Simulation summary

Crystal  Space group  Theory  Result  experiment
NOPa  F-43m  r²SCAN shifted to the HSE06 gap  long-wavelength refractive index 2.70; ε_inf 7.28; 589 nm refractive index 2.85; constringence 14; direct absorption edge (α = 1 μm⁻¹) 3.65 eV; theoretical excess of the optical onset over the energy gap 0.20 eV  -
Al2O3  Cmc21  r2SCAN  formation energy -3.2 eV per atom  Al2O3 (phase not stated): formation enthalpy = -1676 kJ/mol (298.15 K)
OsPdSb2Ti2  I-42d  r2SCAN  Sb quadrupolar coupling magnitude 40.5 MHz; max. NQR freq. (Sb) 10.8 MHz  -
alfredopetrovite (Al2(SeO3)3·6H2O)  -  r²SCAN+rVV10  electron mass m* in the basal (ab) plane 12 m_e; effective electron mass in the c direction 6.8 m_e  -
F6KRb2Tm  C2/m  r2SCAN  shortest Tm–F bond length 2.13 Å; shortest K–F bond length 2.57 Å; shortest Rb–F bond length 2.79 Å  -
Pb3(B3O7)(NO3)  Pnma  r2SCAN  number of 2p electrons per nitrogen atom in filled states 1.8; nitrogen 2p band centre (filled states only, valence band top at zero) -7.96 eV; number of 2p electrons per oxygen atom in filled states 4.8; oxygen 2p band centre (filled states only, valence band top at zero) -3.13 eV  -
Ge5SeY8  I-4  r2SCAN  number of 4p electrons per selenium atom in filled states 4.6; selenium 4p band centre (filled states only, Fermi level at zero) -4.96 eV  -
CaPd3  Pm-3m  r2SCAN  wavelength of the reflectance dip 610 nm; reflectance at the dip 47 %  -